DFT results

| Formula | Symmetry | Theory | Result |
|---|---|---|---|
| monoclinic CoFe₂RuSc₂ | No. 12 | r2SCAN | density 6.66 g/cm³; energy above competing phases 41 meV/atom; cohesive energy 5.05 eV/atom; states at Fermi level 0.46 per eV per atom |
| tetragonal HgS₄Tl₂ | No. 82 | r2SCAN+rVV10 | net magnetic moment 0.00 μB per atom |
| LiAt | P63/mmc | r2SCAN+rVV10 | relative energy of the rock-salt form 0.0 meV per atom |
| trigonal C₂Ga₂Mn₃Mo | No. 156 | r2SCAN | shear modulus 95 GPa; Young's modulus 238 GPa |